DFT results

Formula, Space group, Case, Functional, Remark, Result
GaNaRb₂I₄, "P2/m, No. 10", -, HSE03, -, calculated band gap Eg 3.62 eV
SnSr₄Si₂GeO₁₂, "P1, No. 1", -, DFT-r2SCAN, -, formation energy per atom -2.79 eV per atom
Co2Al3, P-3m1, -, DFT-r2SCAN, -, lowest zone-centre optic mode frequency (negative when imaginary) 207.2 cm⁻¹
ScLuCsF₇, "Amm2, No. 38", -, DD-r2SCANH, -, calculated minimum direct band gap 11.88 eV
Co₂TaB₂, "I4/mmm, No. 139", ε_biax = -1.5% in the (110) plane, DFT-r2SCAN, -, density of states within about 0.2 eV of the Fermi energy 0.468 states/eV per atom; total energy per atom referenced to zero strain 9.807 meV per atom; average in-plane stress (σxx + σyy)/2 (tensile > 0) -11.39 GPa
WNbSiC₃, "P3m1, No. 156", -, PET-OMat-S (machine-learned potential), -, lowest zone-centre optic mode frequency (negative when imaginary) 62.84 cm⁻¹
AlBAs2, R3m, -2% uniaxial strain along [1-100], CHGNet 0.3.0 (machine-learned potential), doubtful: it relaxed to a cell whose proportions differ from the given one's by over 8%; without LO-TO splitting, highest-frequency Γ mode without LO–TO splitting 470 cm⁻¹
PtMo₃, "P2/m, No. 10", -, DFT (LDA), -, density of states within about 0.4 eV of the Fermi energy 0.861 states/eV per atom